DFT results

BaSrSnTiO6 in Pmm2
functional: GGA-PBE
heat of formation: -2.7 eV atom⁻¹

Na8Tl2ClF7Br2 in Pm
functional: BLYP
remark: doubtful: it includes the strain energy of another functional's geometry
heat of formation: -2.3 eV atom⁻¹

rock-salt titanium(III) nitride
functional: PET-MAD-S 1.6 (machine-learned potential)
heat of formation: -2.0 eV atom⁻¹
observed: formation enthalpy = -80 kcal/mol (298 K)

WMo2S6 in Cm, two-dimensional crystal, 1 layer thick
functional: PET-MAD-S 1.6+D3(BJ) (machine-learned potential)
heat of formation: -1.0 eV atom⁻¹